First-principles data

Within r2SCAN meta-GGA, an O atom (bonded to 2 In and 2 Zn; 2.70 Å from the defect) at an O vacancy holding one H (charge -1; as H on metal; the missing O was bonded to 2 In, 1 Ga and 1 Zn; nearest metals Zn at 1.9 Å, Ga at 2.0 Å, In at 2.6 Å, In at 2.8 Å and Ga at 3.2 Å) in amorphous InGaZnO4 of low density (5.53 g/cm³) (remark: such values missed their lab check; a learned potential made the glass; metals trap two of the electrons, and in HSE06 such forms are almost never as stable as charge +1) is found to have a ¹⁷O quadrupolar coupling constant C_Q of -2.48 MHz and an asymmetry parameter of the nuclear quadrupole interaction of 0.24.